| Crystal | Space group | System | Functional | Remark | Result |
|---|---|---|---|---|---|
| tetragonal tantalum arsenide | I4₁md | free-standing [100] NW (diameter 0.44 nm), wire stoichiometry TaAs₂, 3 atoms in the 1D unit cell, temperature 300 K, axial current flow | r2SCAN | not checked against measurements; the relaxation wasn't fully converged; magnetic here, unlike the bulk, perhaps spuriously | ballistic conductance 1.99 G₀; area-normalized ballistic conductance 1.02 ×10¹⁵ S/m²; bulk-normalized ballistic conductance per area 24.9; σ/σ_bulk in the constant relaxation time approximation with τ = τ_bulk 26.8; majority-spin fraction of the ballistic conductance 100 % |
| cubic cobalt aluminide | Pm3̄m | free-standing [100] NW (diameter 0.45 nm), wire stoichiometry Al₂Co₂, 4 atoms in the 1D unit cell, temperature 300 K, axial current flow | RPBE on rescaled PBEsol geometries | not checked against measurements | conductance in the ballistic limit (Fermi energy shifted by -0.2 eV) 3.36 G₀; conductance in the ballistic limit (Fermi energy shifted by -0.1 eV) 3.06 G₀; conductance in the ballistic limit (Fermi energy shifted by +0.1 eV) 2.65 G₀; conductance in the ballistic limit (Fermi energy shifted by +0.2 eV) 3.32 G₀ |
| Cu | Fm-3m | free-standing 1.99 nm diameter [110] nanowire, 69 atoms per repeat, 300 K, current along the wire | PBEsol on rescaled r²SCAN geometries | not checked against measurements; the k-mesh may miscount a channel | conductance in the ballistic limit (Fermi energy shifted by -0.2 eV) 44.6 G₀; conductance in the ballistic limit (Fermi energy shifted by -0.1 eV) 45.5 G₀; conductance in the ballistic limit (Fermi energy shifted by +0.1 eV) 46.2 G₀; conductance in the ballistic limit (Fermi energy shifted by +0.2 eV) 46.5 G₀ |
| tetragonal niobium arsenide | I4₁md | free-standing [100] NW (diameter 0.62 nm), wire stoichiometry Nb₃As₃, 6 atoms in the 1D unit cell, temperature 300 K, axial current flow | PBEsol on rescaled r²SCAN geometries | not checked against measurements | ballistic conductance 5.00 G₀; area-normalized ballistic conductance 1.28 ×10¹⁵ S/m²; bulk-normalized ballistic conductance per area 23.6; σ/σ_bulk in the constant relaxation time approximation with τ = τ_bulk 25.7 |
| RuAl | Pm-3m | free-standing 1.47 nm diameter [100] nanowire, 38 atoms per repeat, as Al19Ru19, 300 K, current along the wire | PBEsol + non-self-consistent spin-orbit coupling on rescaled r²SCAN geometries | not checked against measurements; functionals differ widely on its moments; the k-mesh may miscount a channel | ballistic conductance 21.4 G₀; area-normalized ballistic conductance 0.987 ×10¹⁵ S/m²; bulk-normalized ballistic conductance per area 0.780; σ/σ_bulk in the constant relaxation time approximation with τ = τ_bulk 0.445 |
| tetragonal molybdenum disilicide | I4/mmm | free-standing [110] NW (diameter 0.58 nm), wire stoichiometry Mo₃Si₆, 9 atoms in the 1D unit cell, temperature 300 K, axial current flow | PBEsol on rescaled r²SCAN geometries | not checked against measurements; partly reconstructed from the ideal cut | conductance in the ballistic limit (Fermi energy shifted by -0.2 eV) 2.14 G₀; conductance in the ballistic limit (Fermi energy shifted by -0.1 eV) 0.857 G₀; conductance in the ballistic limit (Fermi energy shifted by +0.1 eV) 0.880 G₀; conductance in the ballistic limit (Fermi energy shifted by +0.2 eV) 1.85 G₀ |
| hexagonal molybdenum phosphide | P6̄m2 | free-standing [0001] NW (diameter 1.18 nm), wire stoichiometry Mo₁₂P₁₂, 24 atoms in the 1D unit cell, temperature 300 K, axial current flow | RPBE on rescaled r²SCAN geometries | not checked against measurements | ballistic conductance 10.8 G₀; area-normalized ballistic conductance 0.762 ×10¹⁵ S/m²; bulk-normalized ballistic conductance per area 1.03; σ/σ_bulk in the constant relaxation time approximation with τ = τ_bulk 0.638 |
| CoSi | P213 | free-standing 1 nm diameter [110] nanowire, 46 atoms per repeat, as Co23Si23, 300 K, current along the wire | PBEsol on rescaled r²SCAN geometries | not checked against measurements; another spin state competes | conductance in the ballistic limit (Fermi energy shifted by -0.2 eV) 2.05 G₀; conductance in the ballistic limit (Fermi energy shifted by -0.1 eV) 1.94 G₀; conductance in the ballistic limit (Fermi energy shifted by +0.1 eV) 2.36 G₀; conductance in the ballistic limit (Fermi energy shifted by +0.2 eV) 2.44 G₀ |
| cubic rhodium silicide | P2₁3 | free-standing [100] NW (diameter 0.59 nm), wire stoichiometry Rh₅Si₅, 10 atoms in the 1D unit cell, temperature 300 K, axial current flow | PBEsol on rescaled r²SCAN geometries | not checked against measurements; partly reconstructed from the ideal cut | ballistic conductance 1.00 G₀; area-normalized ballistic conductance 0.284 ×10¹⁵ S/m²; bulk-normalized ballistic conductance per area 2.89; σ/σ_bulk in the constant relaxation time approximation with τ = τ_bulk 6.10 |
| cubic Al1 Ir1 | Pm3̄m | free-standing [100] NW (diameter 0.48 nm), wire stoichiometry Al₂Ir₂, 4 atoms in the 1D unit cell, temperature 300 K, axial current flow | RPBE on rescaled r²SCAN geometries | not checked against measurements | conductance in the ballistic limit (Fermi energy shifted by -0.2 eV) 1.99 G₀; conductance in the ballistic limit (Fermi energy shifted by -0.1 eV) 2.00 G₀; conductance in the ballistic limit (Fermi energy shifted by +0.1 eV) 2.43 G₀; conductance in the ballistic limit (Fermi energy shifted by +0.2 eV) 2.48 G₀ |
| cubic nickel monoaluminide | Pm3̄m | free-standing [100] NW (diameter 0.56 nm), wire stoichiometry Al₃Ni₃, 6 atoms in the 1D unit cell, temperature 300 K, axial current flow | r2SCAN | not checked against measurements; magnetic here, unlike the bulk, perhaps spuriously; functionals differ widely on its moments; its moments gain little, and may vanish with more k-points | conductance in the ballistic limit (Fermi energy shifted by -0.2 eV) 4.29 G₀; conductance in the ballistic limit (Fermi energy shifted by -0.1 eV) 3.62 G₀; conductance in the ballistic limit (Fermi energy shifted by +0.1 eV) 3.61 G₀; conductance in the ballistic limit (Fermi energy shifted by +0.2 eV) 3.49 G₀ |
| hexagonal palladium silicide | P6̄2m | free-standing [0001] NW (diameter 0.79 nm), wire stoichiometry Pd₈Si₄, 12 atoms in the 1D unit cell, temperature 300 K, axial current flow | r2SCAN | not checked against measurements; very sensitive to the Fermi level | ballistic conductance 2.83 G₀; area-normalized ballistic conductance 0.452 ×10¹⁵ S/m²; bulk-normalized ballistic conductance per area 0.964; σ/σ_bulk in the constant relaxation time approximation with τ = τ_bulk 0.452 |
| Co | P63/mmc | free-standing 0.86 nm diameter [10-10] nanowire, 24 atoms per repeat, 300 K, current along the wire | PBEsol | not checked against measurements; a lower magnetic state may have been missed | conductance in the ballistic limit (Fermi energy shifted by -0.2 eV) 6.12 G₀; conductance in the ballistic limit (Fermi energy shifted by -0.1 eV) 6.71 G₀; conductance in the ballistic limit (Fermi energy shifted by +0.1 eV) 7.79 G₀; conductance in the ballistic limit (Fermi energy shifted by +0.2 eV) 8.25 G₀ |
| cubic molybdenum | Im3̄m | free-standing [111] NW (diameter 0.94 nm), longitudinal transport at 300 K, 12 atoms per period | PBEsol on rescaled r²SCAN geometries | not checked against measurements; functionals differ widely on its moments; the k-mesh may miscount a channel | ballistic conductance 10.6 G₀; area-normalized ballistic conductance 1.21 ×10¹⁵ S/m²; bulk-normalized ballistic conductance per area 0.937; σ/σ_bulk in the constant relaxation time approximation with τ = τ_bulk 0.547 |
| Os | P63/mmc | free-standing 0.95 nm diameter [10-10] nanowire, 24 atoms per repeat, 300 K, current along the wire | r2SCAN | not checked against measurements; magnetic here, unlike the bulk, perhaps spuriously; functionals differ widely on its moments | ballistic conductance 4.95 G₀; area-normalized ballistic conductance 0.540 ×10¹⁵ S/m²; bulk-normalized ballistic conductance per area 0.481; σ/σ_bulk in the constant relaxation time approximation with τ = τ_bulk 0.207; majority-spin fraction of the ballistic conductance 58 % |
| cubic tungsten | Im3̄m | free-standing [100] NW (diameter 0.76 nm), longitudinal transport at 300 K, 9 atoms per period | PBEsol on rescaled r²SCAN geometries | not checked against measurements | ballistic conductance 12.7 G₀; area-normalized ballistic conductance 2.20 ×10¹⁵ S/m²; bulk-normalized ballistic conductance per area 2.22; σ/σ_bulk in the constant relaxation time approximation with τ = τ_bulk 1.77 |
| cubic platinum | Fm3̄m | free-standing [110] NW (diameter 0.98 nm), longitudinal transport at 300 K, 14 atoms per period | PBEsol | not checked against measurements | ballistic conductance 12.9 G₀; area-normalized ballistic conductance 1.32 ×10¹⁵ S/m²; bulk-normalized ballistic conductance per area 0.617; σ/σ_bulk in the constant relaxation time approximation with τ = τ_bulk 0.510 |
| cubic aluminum | Fm3̄m | free-standing [111] NW (diameter 0.95 nm), longitudinal transport at 300 K, 31 atoms per period | RPBE on rescaled r²SCAN geometries | not checked against measurements | conductance in the ballistic limit (Fermi energy shifted by -0.2 eV) 6.93 G₀; conductance in the ballistic limit (Fermi energy shifted by -0.1 eV) 7.09 G₀; conductance in the ballistic limit (Fermi energy shifted by +0.1 eV) 10.6 G₀; conductance in the ballistic limit (Fermi energy shifted by +0.2 eV) 8.14 G₀ |
| TaP | I41md | free-standing 0.92 nm diameter [110] nanowire, 20 atoms per repeat, as Ta10P10, 300 K, current along the wire | r2SCAN | not checked against measurements | conductance in the ballistic limit (Fermi energy shifted by -0.2 eV) 4.44 G₀; conductance in the ballistic limit (Fermi energy shifted by -0.1 eV) 3.80 G₀; conductance in the ballistic limit (Fermi energy shifted by +0.1 eV) 3.78 G₀; conductance in the ballistic limit (Fermi energy shifted by +0.2 eV) 3.27 G₀ |
| cubic zirconium nitride | Fm3̄m | free-standing [100] NW (diameter 0.78 nm), wire stoichiometry Zr₉N₉, 18 atoms in the 1D unit cell, temperature 300 K, axial current flow | RPBE on rescaled r²SCAN geometries | not checked against measurements | ballistic conductance 6.70 G₀; area-normalized ballistic conductance 1.08 ×10¹⁵ S/m²; bulk-normalized ballistic conductance per area 1.05; σ/σ_bulk in the constant relaxation time approximation with τ = τ_bulk 0.816 |
| TiAl | P4/mmm | free-standing 0.95 nm diameter [001] nanowire, indices of the four-atom cell, 18 atoms per repeat, as Al9Ti9, 300 K, current along the wire | RPBE on rescaled r²SCAN geometries | not checked against measurements; another spin state competes | ballistic conductance 4.00 G₀; area-normalized ballistic conductance 0.426 ×10¹⁵ S/m²; bulk-normalized ballistic conductance per area 0.595; σ/σ_bulk in the constant relaxation time approximation with τ = τ_bulk 0.312; majority-spin fraction of the ballistic conductance 49 % |
| cubic iridium | Fm3̄m | free-standing [111] NW (diameter 1.22 nm), longitudinal transport at 300 K, 55 atoms per period | PBEsol on rescaled r²SCAN geometries | not checked against measurements | ballistic conductance 10.4 G₀; area-normalized ballistic conductance 0.691 ×10¹⁵ S/m²; bulk-normalized ballistic conductance per area 0.359; σ/σ_bulk in the constant relaxation time approximation with τ = τ_bulk 0.105 |
| orthorhombic nickel monosilicide | Pnma | free-standing [001] NW (diameter 0.74 nm), wire stoichiometry Ni₁₀Si₁₀, 20 atoms in the 1D unit cell, temperature 300 K, axial current flow | PBEsol on rescaled r²SCAN geometries | not checked against measurements; partly reconstructed from the ideal cut; very sensitive to the Fermi level | conductance in the ballistic limit (Fermi energy shifted by -0.2 eV) 1.50 G₀; conductance in the ballistic limit (Fermi energy shifted by -0.1 eV) 1.41 G₀; conductance in the ballistic limit (Fermi energy shifted by +0.1 eV) 3.79 G₀; conductance in the ballistic limit (Fermi energy shifted by +0.2 eV) 2.91 G₀ |
| cubic trimolybdenum silicide | Pm3̄n | free-standing [100] NW (diameter 0.48 nm), wire stoichiometry Mo₄Si₂, 6 atoms in the 1D unit cell, temperature 300 K, axial current flow | r2SCAN | not checked against measurements | conductance in the ballistic limit (Fermi energy shifted by -0.2 eV) 3.15 G₀; conductance in the ballistic limit (Fermi energy shifted by -0.1 eV) 0.293 G₀; conductance in the ballistic limit (Fermi energy shifted by +0.1 eV) 0.298 G₀; conductance in the ballistic limit (Fermi energy shifted by +0.2 eV) 1.97 G₀ |